Computed values

## Zn2SSe [P-4m2]
r²SCAN results
ε_s: 9

## ScAlN2 [P4/mmm], at p = 6 GPa
HSE06 results
a-axis length: 3.019 angstrom
cell length c: 4.277 angstrom
density: 4.257 g cm⁻³
avg. NN distance r_NN: 2.135 angstrom
smallest first-neighbour distance of scandium: 2.135 angstrom
maximum distance from Sc to its first-shell neighbors: 2.139 angstrom

## TiRuAl2 [F-43m]
GLLB-SC results
remark: doubtful
conduction-band effective mass: 0.50 mₑ

## Li2YScSeS3 [Pm]
HSE06 results
remark: doubtful: it includes the strain energy of another functional's geometry
energy of mixing ΔE_mix (reference states: Li2YScSe4 and Li2YScS4, both in space group P2/m): 1.863 meV per atom

## Pb5Ge2Si3 [Imm2]
PET-MAD-S 1.6 (machine-learned potential) results
remark: doubtful: it relaxed to a cell whose proportions differ from the given one's by over 8%
ΔH_f: 0.3 eV atom⁻¹

## SrZn2Ge2 [P-3m1]
HSE06 results
ΔH_f: -0.2 eV atom⁻¹

## CGe4Si [P3m1]
MACE-MPA-0 (machine-learned potential) results
stiffness matrix element C44: 30.54 GPa
Poisson's ratio (Hill): 0.336
empirically predicted hardness H_V: 4.505 GPa

## MnNi7 [Fm-3m]
HSE03 results
DOS within ~0.2 eV of E_F: 0.486 states/eV per atom
spin polarization ratio near the Fermi energy: -46.41 %
largest local spin magnetic moment μ_spin: 3.922 μ_B